Calculated properties

DD-PBE0 on HSE06 geometries run on cubic BN, V_N-H_i pair, charge +1, spin 1/2, about C3v symmetry, nucleus: N with 4 B at 1.49 to 1.58 Å, 2.98 Å from the atom with the most spin, mean of 3 alike finished: isotropic ¹⁴N hfcc = 2.32 MHz, dipolar hyperfine coupling T of ¹⁴N (A∥ = A_iso + 2T) = 1.23 MHz, quadrupolar coupling constant CQ for nitrogen-14 = -0.33 MHz, N↑ − N↓ in the atom's Voronoi cell = 0.022 electrons
PBEsol on HSE06 geometries run on wurtzite GaN (P63mc), Al on Ga's site next to Li on Ga's site, charge 0, spin 1, about C1 symmetry, nucleus: N with 3 Ga at 1.89 to 1.91 Å and 1 Li at 1.92 Å, 3.4 Å from the atom with the most spin finished: isotropic ¹⁴N hfcc = 2.33 MHz, dipolar hyperfine coupling T of ¹⁴N (A∥ = A_iso + 2T) = 2.24 MHz, quadrupolar coupling constant CQ for nitrogen-14 = -1.55 MHz, N↑ − N↓ in the atom's Voronoi cell = 0.111 electrons
PBEsol on HSE06 geometries run on AlN, B_Al-Ga_Al pair, charge +1, spin 1/2, about C1 symmetry, nucleus: N with 4 Al at 1.87 to 1.90 Å, 2.9 Å from the atom with the most spin, the higher in isotropic coupling's size of 2 such finished: isotropic ¹⁴N hfcc = 2.55 MHz, dipolar hyperfine coupling T of ¹⁴N (A∥ = A_iso + 2T) = 2.91 MHz, quadrupolar coupling constant CQ for nitrogen-14 = 0.22 MHz, N↑ − N↓ in the atom's Voronoi cell = 0.054 electrons